Computed values

Task: estimate the r2SCAN meta-GGA result for an O atom (bonded to 1 In and 2 Ga at 1.81 to 2.27 Å) in a-InGaZnO4 model prepared by cooling at 270 K/ps (defect-free, quenched sample 3) (remark: such values missed their lab check; a learned potential made the glass).
Answer: ¹⁷O C_Q 4.63 MHz and electric field gradient asymmetry parameter 0.61

Task: estimate the HSE06 on r²SCAN geometries result for an O atom (bonded to 1 In and 3 Ga; 3.21 Å from the defect) at an O vacancy holding one H (charge +1; as H on metal; the missing O was bonded to 1 In and 2 Ga; nearest metals Ga at 1.8 Å, Ga at 2.2 Å, In at 2.5 Å, Ga at 2.8 Å and In at 3.6 Å) in amorphous oxide of In and Ga in the atomic ratio 1:1 (remark: such values missed their lab check; a learned potential made the glass).
Answer: ¹⁷O C_Q -3.01 MHz

Q: What does r2SCAN meta-GGA give for an O atom (bonded to 1 In, 1 Ga and 1 Zn; 1.63 Å from the defect) at interstitial H (charge +1; as a hydroxyl; nearest metals Zn at 2.4 Å, Zn at 2.5 Å, In at 2.5 Å, Zn at 2.5 Å and Ga at 2.6 Å) in non-crystalline In–Ga–Zn oxide with [In]:[Ga]:[Zn] = 5:1:6 (remark: such values missed their lab check; a learned potential made the glass)?
A: The ¹⁷O C_Q is 3.67 MHz and the electric field gradient asymmetry parameter is 0.54.

Task: estimate the LAK on r²SCAN geometries result for an O atom (bonded to 4 In; 2.83 Å from the defect) at an O vacancy holding one H (charge +1; as H on metal; the missing O was bonded to 4 In; nearest metals In at 2.0 Å, In at 2.1 Å, In at 2.2 Å, In at 2.8 Å and In at 3.7 Å) in non-crystalline In–Ga–Zn oxide with [In]:[Ga]:[Zn] = 4:1:1 (remark: such values missed their lab check; a learned potential made the glass).
Answer: ¹⁷O C_Q 1.35 MHz

Task: estimate the HSE06 on r²SCAN geometries result for an O atom (neighbours Zn at 1.90 Å (which has 3 O), Zn at 1.98 Å (4 O), Zn at 2.00 Å (4 O), In at 2.24 Å (6 O); 2.55 Å from the defect) at an O vacancy (charge +2; the missing O was bonded to 2 In and 2 Zn; nearest metals Zn at 2.1 Å, In at 2.1 Å, In at 2.5 Å, Zn at 2.7 Å and Zn at 3.3 Å) in amorphous In-Ga-Zn oxide (In:Ga:Zn = 1:1:2) (remark: such values missed their lab check; a learned potential made the glass; the sign means little, as η is near 1).
Answer: ¹⁷O C_Q -1.66 MHz and electric field gradient asymmetry parameter 0.94

Task: estimate the LAK on r²SCAN geometries result for an O atom (bonded to 3 In and 1 Ga; 2.72 Å from the defect) at an O vacancy holding two H (charge 0; as two H on metals; the missing O was bonded to 1 In and 2 Ga; nearest metals Ga at 1.9 Å, Ga at 2.0 Å, In at 2.3 Å, In at 3.2 Å and Ga at 3.2 Å) in amorphous oxide of In and Ga in the atomic ratio 3:1 (remark: such values missed their lab check; a learned potential made the glass).
Answer: ¹⁷O C_Q -2.78 MHz

Task: estimate the LAK on r²SCAN geometries result for an O atom (bonded to 4 In at 2.12 to 2.25 Å) in amorphous In2O3 (a-In2O3) (defect-free, quenched sample 4) (remark: such values missed their lab check; a learned potential made the glass).
Answer: ¹⁷O C_Q 1.95 MHz

Task: estimate the HSE06 on r²SCAN geometries result for an O atom (bonded to 4 Zn; 3.60 Å from the defect) at interstitial H (charge +1; as a hydroxyl; nearest metals Ga at 2.5 Å, Zn at 2.5 Å, Zn at 2.5 Å, Zn at 2.6 Å and Zn at 2.9 Å) in amorphous In-Ga-Zn oxide (In:Ga:Zn = 1:1:4) (remark: such values missed their lab check; a learned potential made the glass).
Answer: ¹⁷O C_Q 1.35 MHz

Task: estimate the HSE06 on r²SCAN geometries result for an O atom (bonded to 2 In and 1 Ga; to 2 In, 1 Ga and 1 Zn without the defect; 3.53 Å from the defect) at interstitial H (charge -1; as H on metal; nearest metals In at 1.8 Å, In at 2.2 Å, Ga at 2.9 Å, In at 3.0 Å and Zn at 3.7 Å) in amorphous In-Ga-Zn oxide (In:Ga:Zn = 3:1:1) (remark: such values missed their lab check; a learned potential made the glass; usually not the lowest form at this charge; includes a lasting rearrangement of the glass).
Answer: ¹⁷O C_Q 4.53 MHz

Q: What does r2SCAN meta-GGA give for an O atom (neighbours Ga at 1.86 Å (which has 4 O), Zn at 1.97 Å (4 O), Zn at 2.01 Å (4 O), Zn at 2.34 Å (4 O); 1.54 Å from the defect) at an O vacancy (charge +2; the missing O was bonded to 2 Ga and 2 Zn; nearest metals Zn at 1.6 Å, Zn at 2.1 Å, Ga at 2.4 Å, Ga at 2.9 Å and Zn at 3.1 Å) in amorphous oxide of Ga and Zn in the atomic ratio 1:2 (remark: such values missed their lab check; a learned potential made the glass; includes a lasting rearrangement of the glass)?
A: The ¹⁷O C_Q is 4.23 MHz and the electric field gradient asymmetry parameter is 0.49.

Task: estimate the r2SCAN meta-GGA result for an O atom (bonded to 3 Ga at 1.86 to 1.91 Å) in non-crystalline In–Ga–Zn oxide with [In]:[Ga]:[Zn] = 2:3:1 (defect-free, quenched sample 1) (remark: such values missed their lab check; a learned potential made the glass).
Answer: ¹⁷O C_Q 5.08 MHz and electric field gradient asymmetry parameter 0.66

Task: estimate the LAK on r²SCAN geometries result for an O atom (bonded to 1 In and 2 Zn; 2.93 Å from the defect) at an O vacancy holding one H (charge -1; as H on metal; the missing O was bonded to 2 In and 1 Zn; nearest metals In at 1.9 Å, Zn at 2.1 Å, In at 2.2 Å, In at 3.2 Å and Zn at 3.6 Å) in amorphous oxide of In and Zn in the atomic ratio 1:1 (remark: such values missed their lab check; a learned potential made the glass; the structure isn't a minimum in HSE06; it may ionize in a larger cell; metals trap two of the electrons, and in HSE06 such forms are almost never as stable as charge +1).
Answer: ¹⁷O C_Q 3.94 MHz

Task: estimate the HSE06 on r²SCAN geometries result for an O atom (bonded to 3 In; 1.34 Å from the defect) at interstitial H (charge -1; as a hydroxyl; nearest metals In at 2.7 Å, In at 2.8 Å, In at 2.8 Å, In at 2.8 Å and In at 2.9 Å) in amorphous oxide of In and Zn in the atomic ratio 5:1 (remark: such values missed their lab check; a learned potential made the glass; metals trap two of the electrons, and in HSE06 such forms are almost never as stable as charge +1; includes a lasting rearrangement of the glass; the sign means little, as η is near 1).
Answer: ¹⁷O C_Q 1.41 MHz

Task: estimate the r²SCAN with semicore states result for an O atom (bonded to 2 Ga and 2 Zn at 1.90 to 2.11 Å) in amorphous oxide of Ga and Zn in the atomic ratio 1:1 (defect-free, quenched sample 2) (remark: such values missed their lab check; a learned potential made the glass).
Answer: ¹⁷O C_Q 1.81 MHz

Q: What does r2SCAN meta-GGA give for an O atom (bonded to 3 In; 2.92 Å from the defect) at interstitial H (charge -1; as H on metal; nearest metals Ga at 1.6 Å, In at 2.5 Å, In at 2.7 Å, Ga at 3.2 Å and Ga at 3.3 Å) in non-crystalline In–Ga–Zn oxide with [In]:[Ga]:[Zn] = 3:2:1 (remark: such values missed their lab check; a learned potential made the glass; usually not the lowest form at this charge; includes a lasting rearrangement of the glass)?
A: The ¹⁷O C_Q is 6.18 MHz and the electric field gradient asymmetry parameter is 0.34.

Q: What does LAK on r²SCAN geometries give for an O atom (bonded to 2 Ga and 1 Zn; 3.08 Å from the defect) at an O vacancy (charge +2; the missing O was bonded to 2 Ga and 1 Zn; nearest metals Zn at 2.2 Å, Ga at 2.3 Å, Ga at 2.3 Å, Ga at 3.0 Å and Ga at 3.2 Å) in amorphous In-Ga-Zn oxide (In:Ga:Zn = 1:2:1) (remark: such values missed their lab check; a learned potential made the glass)?
A: The ¹⁷O C_Q is -5.33 MHz.

Task: estimate the r2SCAN meta-GGA result for an O atom (bonded to 3 In and 1 Zn at 1.99 to 2.24 Å) in non-crystalline In–Ga–Zn oxide with [In]:[Ga]:[Zn] = 3:1:2 (defect-free, quenched sample 3) (remark: such values missed their lab check; a learned potential made the glass).
Answer: ¹⁷O C_Q 2.52 MHz and electric field gradient asymmetry parameter 0.83

Task: estimate the r2SCAN meta-GGA result for an O atom (bonded to 3 In; 3.20 Å from the defect) at interstitial H (charge +1; as a hydroxyl; nearest metals Zn at 2.4 Å, In at 2.5 Å, Ga at 2.5 Å, Ga at 2.5 Å and Zn at 2.6 Å) in non-crystalline In–Ga–Zn oxide with [In]:[Ga]:[Zn] = 2:1:2 (remark: such values missed their lab check; a learned potential made the glass).
Answer: ¹⁷O C_Q -3.93 MHz and electric field gradient asymmetry parameter 0.87

Q: What does LAK on r²SCAN geometries give for an O atom (bonded to 2 Ga and 2 Zn; 2.56 Å from the defect) at interstitial H (charge -1; as H on metal; nearest metals Zn at 1.7 Å, Zn at 1.7 Å, Ga at 2.6 Å, Zn at 2.7 Å and Ga at 3.0 Å) in non-crystalline In–Ga–Zn oxide with [In]:[Ga]:[Zn] = 1:3:6 (remark: such values missed their lab check; a learned potential made the glass; usually not the lowest form at this charge)?
A: The ¹⁷O C_Q is -2.29 MHz.

Q: What does HSE06 on r²SCAN geometries give for an O atom (bonded to 3 In and 1 Ga; 3.00 Å from the defect) at interstitial H (charge -1; as H on metal; nearest metals In at 1.8 Å, In at 2.2 Å, In at 2.5 Å, In at 3.0 Å and In at 3.2 Å) in amorphous In-Ga oxide (In:Ga = 2:1) (remark: such values missed their lab check; a learned potential made the glass; usually not the lowest form at this charge; includes a lasting rearrangement of the glass)?
A: The ¹⁷O C_Q is 2.41 MHz.

Task: estimate the r2SCAN meta-GGA result for an O atom (bonded to 3 Ga at 1.85 to 1.96 Å) in amorphous Ga2O3 (defect-free, quenched sample 4) (remark: such values missed their lab check; a learned potential made the glass).
Answer: ¹⁷O C_Q 5.89 MHz and electric field gradient asymmetry parameter 0.17

Task: estimate the LAK on r²SCAN geometries result for an O atom (bonded to 2 In, 1 Ga and 1 Zn; 2.95 Å from the defect) at interstitial H (charge -1; as H on metal; nearest metals In at 1.7 Å, Ga at 2.5 Å, Ga at 2.6 Å, Ga at 3.3 Å and Ga at 3.3 Å) in non-crystalline In–Ga–Zn oxide with [In]:[Ga]:[Zn] = 2:2:1 (remark: such values missed their lab check; a learned potential made the glass; the structure isn't a minimum in HSE06; usually not the lowest form at this charge).
Answer: ¹⁷O C_Q -2.97 MHz

Q: What does HSE06 on r²SCAN geometries give for an O atom (bonded to 2 Ga and 1 Zn at 1.82 to 1.96 Å) in non-crystalline In–Ga–Zn oxide with [In]:[Ga]:[Zn] = 4:2:3 (defect-free, quenched sample 4) (remark: such values missed their lab check; a learned potential made the glass)?
A: The ¹⁷O C_Q is 5.05 MHz.